Simulation summary

Calculations on wolframite NbInO4 with r2SCAN+rVV10 yield a mass density of 6.27 g/cm3, a signed distance to the hull of all other phases (positive above) of -58 meV atom⁻¹ and a cohesive energy of 6.03 eV atom⁻¹.
Calculations on HfTeS (P-3m1) with rev-vdW-DF2 yield a mass density of 7.17 g/cm3, a signed distance to the hull of all other phases (positive above) of 15 meV atom⁻¹ and a density of states at the Fermi level of 0.20 per eV per atom.
Calculations on the (10-1) surface plane of Hf4ON (P2_1/c) with r2SCAN meta-GGA yield a work function Φ of 3.8 eV.
With r2SCAN+U, we obtain for Al_i in UNiBa2O6 (Fm-3m) a voltage on addition of one Al atom of 0.45 V, a volume occupied by a single inserted Al atom of 23.2 Å^3 and a Δμ_tot of the cell upon incorporation of a single Al atom of 1 μB.
Calculations on Pd2CoLa6 (P2_1/c) with r2SCAN meta-GGA yield a mass density of 6.69 g/cm3, a signed distance to the hull of all other phases (positive above) of 38 meV atom⁻¹, a cohesive energy of 4.43 eV atom⁻¹ and a density of states at the Fermi level of 1.03 per eV per atom.
With r2SCAN meta-GGA, we obtain for the (001) surface of LaHf3N5 (Cmcm) a surface energy of 1.6 J m⁻².
Calculations on the (001) surface plane of TiHf3O8 (I-42m) with HSE06, as a correction to r2SCAN (remark: about 0.6 eV less on a face of like energy) yield a HSE06 electron affinity of 3.56 eV and an IP (HSE06) of 8.80 eV.
Calculations on the (001) surface of La3Ni3Zn (Cmcm) (no spin) with GGA-PBEsol yield a surface energy of 1.0 J m⁻².
With r2SCAN meta-GGA, we obtain for WPd15Se32 (P-1) a B_0 of 56 GPa.
Calculations on CuAs2 (C2/c) with r2SCAN meta-GGA yield a rigidity modulus of 33 GPa and an elastic modulus (E) of 86 GPa.
With r2SCAN+rVV10, we obtain for C6H5O4N2F (P2_1/c) a B_0 of 15 GPa.
With GGA-PBEsol, we obtain for Ag17Pt9As (R3m) an enthalpy of formation of 0.0 eV atom⁻¹.